Task: estimate the LAK on r2SCAN geometries result for a Ga atom (neighbours O at 1.86, 1.86, 1.87 and 1.95 Å; nearest metal Ga at 3.05 Å; 4.72 Å from the defect) at an O vacancy (charge +1; the missing O was bonded to 2 Ga and 1 Zn; nearest metals Ga at 1.8 Å, Ga at 2.1 Å, Zn at 2.4 Å, Ga at 2.8 Å and Ga at 3.2 Å) in amorphous Ga-Zn oxide (Ga:Zn = 5:1) (remark: a learned potential made the glass; this form is never the stable one in HSE06).
Answer: local s spin magnetization inside the PAW sphere 0.010 electrons, n_p↑ − n_p↓ within the atomic PAW sphere 0.005 electrons and d component of the site-projected spin magnetisation (PAW sphere) 0.002 electrons

Task: estimate the HSE06 on r2SCAN geometries result for a Zn atom (neighbours O at 1.93, 1.94 and 2.12 Å; nearest metal In at 2.98 Å; 1.89 Å from the defect) at an O vacancy (charge +1; the missing O was bonded to 2 In, 1 Ga and 1 Zn; nearest metals Ga at 1.8 Å, Zn at 1.9 Å, In at 2.7 Å, In at 2.8 Å and Zn at 3.3 Å) in amorphous indium gallium zinc oxide with an atomic ratio of In:Ga:Zn = 2:1:2 (remark: a learned potential made the glass; this form is never the stable one in HSE06).
Answer: local s spin magnetization inside the PAW sphere 0.050 electrons, n_p↑ − n_p↓ within the atomic PAW sphere 0.045 electrons and d component of the site-projected spin magnetisation (PAW sphere) 0.003 electrons

Q: What does r2SCAN+rVV10 on rescaled r2SCAN geometries give for the V_Al–C complex in RhAl (Pm-3m) (C with 1 Al and 4 Rh neighbors, incl. vacancy formation, μ_C from diamond, μ_Al from pure Al) (remark: not checked against measurements)?
A: The energy of solution ΔE_sol (ZPE not included) is 6.08 eV.

Q: What does r2SCAN on r2SCAN+rVV10 geometries give for the reaction Si-CH3 + H2O → Si-OH + CH4 of one molecule with one Si-CH3 bond in amorphous organosilicate dielectric (SiCOH) averaging 0.33 methyl groups per silicon atom (simulated as Si₃₀C₁₀O₅₅H₃₀) (attack at the Si of one SiO3C1 unit, 1.83 Å bond picked for low saddle-point energy, leaving C attached to 3 H and 1 Si at 109°, 111° and 113° to this bond) (remark: barely checked against measurements; the glass is a bond-switching model; probably about 0.2 eV too low, to judge by coupled cluster on molecules)?
A: The energy of the activated complex relative to the free gas and the bare glass is 1.60 eV and the barrier height from the molecule's lowest-energy configuration adjacent to the bond is 1.81 eV.

Task: estimate the DFT-PBEsol result for wurtzite GaN with Y on 8.33% of the cation sites ((0001) film at +3% biaxial strain, one quasi-random Ga44Y4N48 cell) (remark: the same calculation in r2SCAN+rVV10 missed its lab check).
Answer: electronic dielectric constant in the basal plane 6.38 and electronic contribution-only relative permittivity ε_∞,33, 3 ∥ c 6.38

Task: estimate the r2SCAN+rVV10 result for single Ag adatom on a free-standing pristine 1T-HfSe₂ monolayer (adsorption site, 48-atom periodic sheet) (remark: the spin state depends on the k-mesh).
Answer: highest occupied eigenvalue aligned to the electrostatic vacuum potential on the atom's side -4.67 eV and ε_LUMO relative to E_vac on the atom's side -4.59 eV

Task: estimate the RPBE//r2SCAN+rVV10 result for the reaction RuCpEt(CO)2 → Ru(C5H5)Et(CO)* + CO* (RuCpEt(CO)2 = dicarbonyl(cyclopentadienyl)(ethyl)ruthenium) on bare Ru(0001) (1.01 nm² cell) (remark: r2SCAN+rVV10 missed its lab check on barriers).
Answer: transition-state energy relative to the adsorbed state 0.02 eV and saddle-point energy relative to the isolated reactants -0.22 eV

Q: What does HSE06 ΔSCF on r2SCAN+rVV10 geometries give for a surface O atom (bonded to H and 3 Mg, and to Hf of the adsorbate; donating an H bond to Cl; 0.2 Å above the adsorbate-free surface's top heavy atom; one of 3 alike) beside intact adsorbed HfCl4 on hydroxyl-covered MgO(111) bearing 13.1 bridge-bonded OH per nm² (adsorption density 1.09 nm⁻²) (remark: its lab check passed, but had no case like this)?
A: The O 1s core ionization energy (relative to the vacuum level of the surface with no adsorbate, calibrated using one experimental peak) is 534.26 eV and the O 1s binding energy shift relative to the substrate peak is 2.17 eV.

Q: What does scalar-relativistic Hartree-Fock give for the isolated neutral Be–As diatomic system (lowest electronic state found, unrestricted calculation) (remark: unlike r2SCAN's)?
A: The number of unpaired electrons (n_α − n_β) at r = 1.6 Å is 3 and the number of unpaired electrons (n_α − n_β) at r = 1.8 Å is 3.

Task: estimate the RPBE//rev-vdW-DF2 result for the reaction SiClI3* → SiI3* + Cl* on Ni/Si-terminated NiSi(111) (remark: the path may rise further; a lower path, on which other bonds change too, may exist; only an estimate, as no saddle converged; the reactant is unbound in this method, so this means little).
Answer: E_TS − E_IS, with the adsorbed reactant as initial state 0.62 eV

Q: What does LAK on r2SCAN geometries give for an O vacancy holding one H (charge 0; as H on metal; the missing O was bonded to 2 Ga and 1 Zn; nearest metals Ga at 1.9 Å, Zn at 2.5 Å, Ga at 2.7 Å, Zn at 3.1 Å and Zn at 3.2 Å) in amorphous indium gallium zinc oxide with an atomic ratio of In:Ga:Zn = 1:1:2 (remark: not checked against measurements; a learned potential made the glass; this form is never the stable one in HSE06)?
A: The standard deviation of the full EPR spectrum due to In, Ga and H hyperfine splittings is 85.2 mT, the standard deviation of the full EPR spectrum due to In, Ga and H hyperfine splittings excluding the largest-contributing nucleus is 4.1 mT and the spin participation number divided by the number of atoms in the cell (N ≈ 160) is 0.032.

Q: What does DFT (r2SCAN) give for an In atom (bonded to 4 O at 2.04 to 2.07 Å) in amorphous In-Ga oxide (In:Ga = 2:1) (defect-free, quenched sample 1) (remark: such values missed their lab check, which had only other elements; a learned potential made the glass; the sign means little, as η is near 1)?
A: The ¹¹⁵In nuclear quadrupole coupling constant (C_Q) is 105 MHz and the asymmetry parameter η of the electric field gradient tensor is 0.97.

Task: estimate the DFT (r2SCAN) result for oxygen solute at the Σ3[1-10](111) symmetrical tilt grain boundary in body-centered cubic tungsten (A = 0.70 nm² per solute) (remark: this method missed its lab check).
Answer: solute trapping energy at the most stable trap site relative to an interstitial site in bulk W, negative if trapped -3.36 eV

Q: What does optB88-vdW//rev-vdW-DF2 give for the reaction Ni(tmeda)* → Ni(CH3N(CH3)CH2CHN(CH3)CH3)* + H* on Al/Ni-terminated NiAl(110) (tmeda: tetramethylethylenediamine) (remark: the same calculation in rev-vdW-DF2 missed its lab check; the barrier may be too low, as DFT didn't follow the whole path)?
A: The E_TS − E_IS, with the adsorbed reactant as initial state is 1.22 eV.

Q: What does DFT (r2SCAN) give for silicon-doped HfO₂ in the polar Pca2_1 phase, Si on 6.25% of cation sites (zero external stress, one Hf₃₀Si₂O₆₄ SQS supercell, one domain, index 1 for the long axis and 3 for the polar axis, pointing along P relative to fluorite) (remark: not checked against measurements)?
A: The C44 is 87 GPa, the C55 is 33 GPa and the C66 is 99 GPa.

Q: What does r2SCAN ΔSCF on HSE06 geometries give for a Si atom (bonded to 3 Si at 2.33 to 2.36 Å; 0.0 Å from the defect's centre; 1.1 Å into the Si from the interface) at a Si dangling bond (backed by three Si, a centre of the Pb family) (charge -1; 1.1 Å into the Si from the interface) in a stack of SiO₂/Si(001) stack (structure 4) (remark: atoms' shifts narrowly missed their lab check; one small model of the interface; the frozen core made Si's shifts 12% too large in test molecules)?
A: The Si 2p CLS vs. the same atom with the defect absent is -1.64 eV.

Q: What does DD-PBE0 on HSE06 geometries give for a vacancy of O next to a vacancy of O in monoclinic HfO2 (P21/c) (charge +1, spin 1/2, on the O site with 4 Hf at a mean 2.20 Å and the O site with 3 Hf at a mean 2.08 Å, about C1 symmetry, nucleus: Hf with 7 O at 2.04 to 2.25 Å, 3.39 Å from the atom with the most spin)?
A: The net spin within the atom's Voronoi cell is 0.005 electrons.

Task: estimate the DFT (r2SCAN) result for an O atom (bonded to 2 In, 1 Ga and 1 Zn; 2.69 Å from the defect) at an O vacancy (charge 0; the missing O was bonded to 2 In, 1 Ga and 1 Zn; nearest metals Ga at 1.6 Å, In at 1.8 Å, Zn at 2.3 Å, In at 2.7 Å and In at 3.5 Å) in amorphous indium gallium zinc oxide with an atomic ratio of In:Ga:Zn = 5:1:6 (remark: such values missed their lab check; a learned potential made the glass).
Answer: ¹⁷O quadrupole coupling constant (C_Q) 3.86 MHz and asymmetry parameter η of the electric field gradient tensor 0.48

Task: estimate the PBE0-D3(BJ)//ωB97X-D3(BJ) result for the gas-phase ion-pair formation e⁻ + Ge(OEt)3 → Ge(OEt)2⁻ + OEt⁺ (rearranged) + e⁻ (remark: not checked against measurements).
Answer: reaction threshold energy from thermochemistry at 0 K 7.49 eV

Q: What does DFT-PBEsol give for vacancy-compensated Tm-doped Hf₀.₅Zr₀.₅O₂ (monoclinic, P21/c) with 18.8% Tm on cation sites and 4.69% vacancies on O sites (zero external stress, random alloy modelled by one Hf₁₃Zr₁₃Tm₆O₆₁ SQS)?
A: The average clamped static dielectric constant is 18.2, the lowest eigenvalue of the clamped static dielectric tensor is 16.0, the ε_2^S (static, ε_1^S ≤ ε_2^S ≤ ε_3^S, principal values) is 18.7 and the maximum principal static dielectric constant, strain-clamped is 19.8.

Q: What does PBE0-D3(BJ)//ωB97X-D3(BJ) give for the gas-phase ion-pair formation e⁻ + Hf(NEtMe)3 → Hf(NEtMe)2⁺ (rearranged) + NEtMe⁻ + e⁻ (remark: not checked against measurements)?
A: The reaction threshold energy from thermochemistry at 0 K is 8.47 eV.

Task: estimate the hybrid DFT (HSE06) result for the tetragonal P42/nmc phase of ZrO₂ with La (6.25% of cation sites) and Si (3.12% of cation sites), charge-balanced by vacancies on 1.56% of the O sublattice (zero external stress, random alloy modelled by one Zr₂₉La₂SiO₆₃ SQS) (remark: not checked against measurements).
Answer: computed energy gap (counting any defect levels) 5.64 eV

Task: estimate the rev-vdW-DF2 result for the reaction Rh(cod)(Cp)* → Rh(cyclo[CH2CH2CHCHCH2CHCHCH])(Cp)* + H* on Rh(111) precovered with 7.6 O per nm² (1.57 nm² cell, cod: 1,5-cyclooctadiene) (remark: the layer rearranges into a higher form than its reference, and a lower one may exist; the search may have missed a lower arrangement of the layer).
Answer: C-H bond length in the transition state (breaking bond) 1.60 Å, magnitude of the imaginary frequency at the transition state in the rigid-slab approximation 734 cm^-1, net atomic Bader charges summed over the adsorbate in the transition state 0.63 e and E_ZPE(TS) − E_ZPE(IS) -0.13 eV

Task: estimate the PBEsol on HSE06 geometries result for a fluorine-on-oxygen substitution (F_O) in hexagonal La₂O₃ (P-3m1) (charge 0, spin 1/2, on the O site with 6 La at a mean 2.73 Å, about C3v symmetry, nucleus: La with 7 O at 2.37 to 2.86 Å, with the most spin, mean of 3 alike) (remark: hardly checked against measurements for such a metal; this charge is never the stable one; the defect's images may have set the spin's place; the orbital term is left out, and may be large; the isotropic part lacks core polarization).
Answer: isotropic hyperfine constant a_iso of ¹³⁹La 3.52 MHz and anisotropic HF constant b of ¹³⁹La (defined by A∥ = a + 2b) 5.49 MHz